Computed values

| Crystal | Symmetry | System | Theory | Remark | Total magnetic moment per atom [Bohr magnetons per atom] |
|---|---|---|---|---|---|
| PrGeSi | Imma | - | rMS-RPBEl | doubtful: the cells may differ in a second way, such as a distortion that only some of them made, so their differences needn't come from the stated change | 0.8 |
| MnFeAl2 | - | (110) film, about 8 Å thick, with In for the outermost Al | PBEsol | - | 1.0 |
| CoPdNi2 | P4/mmm | (110) surface plane, 9.1 Å film | LDA | - | 0.9 |
| FeNi5 | Cmmm | - | HSEsol | - | 1.2 |
| RhNi3 | P63/mmc | - | v2-sregTM | - | 0.8 |
| Ni3Cu | P4/mmm | (110) surface, 7.0 Å film | r²SCAN+rVV10 | - | 0.5 |
| GdPt2Ge2 | P4/nmm | (100) surface plane, 4.3 Å film | PBEsol | - | 1.4 |
| MnS2 | P-3m1 | nanosheet, 1 layer | LDA (VWN) | - | 1.0 |
| CoPt5 | Cmmm | (010) surface plane, 11.6 Å film | HSE06 | - | 0.6 |
| Ir3Co | P-6m2 | (11-20) surface plane, 8.1 Å film | PBEsol | - | 0.4 |
| Mn2FeAl3 | P4/mmm | - | r2SCAN | - | 0.8 |
| CrIr | P-6m2 | (11-20) surface plane, 4.0 Å film | LDA | doubtful: the result may owe much to the strain of another method's geometry | 0.9 |
| Rh5CoAl4 | P4/mmm | (110) surface plane, 6.3 Å film | PBEsol | - | 0.3 |
| VTe4 | P4/nbm | sheet, 1 layer | r²SCAN+D3(BJ) | - | 0.2 |
| FrOsF6 | R-3 | - | r2SCAN | - | 0.4 |
| VRu3Ge2 | P4/mmm | (101) surface plane, 11.3 Å film | HSE06 | - | 0.1 |